DFT results

Q: What does MGGAC give for a slab cut parallel to the (110) plane of MgCaSrP₂ (slab thickness of about 8 Å, indexed in the ordered cell, Ca atoms nearest the surface replaced with Cd)?
A: The EA is 2.48 eV.

Task: estimate the hybrid DFT (HSE06) result for the (110) surface of Cu2Ge3O8 (C2/m) (9.7 Å film) (remark: not the ground state).
Answer: EA 4.79 eV

Task: estimate the TPSS result for a 2D sheet of BiSeBr (P3m1) (2 layers thick) (remark: doubtful).
Answer: EA 4.53 eV

Q: What does rVV10 give for a 2D sheet of AsSeCl (P6₃mc) (layer number N = 1) (remark: doubtful)?
A: The EA is 5.66 eV.

Task: estimate the hybrid DFT (HSE06) result for the (11-20) surface of RbCrSe2 (P-3m1) (7.6 Å film).
Answer: EA 2.84 eV

Q: What does HSE06+D3(BJ) give for a sheet of Hf4Se5Te3 (Pm) (1 layer) (remark: doubtful: this k-mesh is coarse for a metal)?
A: The EA is 4.82 eV.

Q: What does optB88-vdW give for the Li₅NBr₂ (0 1 0) surface (Immm) (thickness t = 9.0 Å)?
A: The EA is 2.08 eV.

Q: What does MVS give for the ordered In₀.₂₅Al₀.₇₅N (11-20) surface (R3m) (thickness t = 6.4 Å)?
A: The EA is 3.43 eV.

Q: What does DFT (LDA) give for the RbI₃ (0 0 1) surface (Pnma) (thickness t = 14.7 Å)?
A: The EA is 4.31 eV.

Q: What does DFT-PBEsol give for the IrKS₂ (11-20) surface (R3m) (thickness t = 16.6 Å)?
A: The EA is 2.96 eV.

Task: estimate the r2SCAN+D3(BJ)-ATM result for the BaLi₂GeO₄ (1 0 0) surface (I-42m) (thickness t = 10.8 Å).
Answer: EA 2.43 eV

Q: What does hybrid DFT (HSE06) give for the AgRbH₂Br₄ (0 1 0) surface (I222) (thickness t = 12.1 Å)?
A: The EA is 2.43 eV.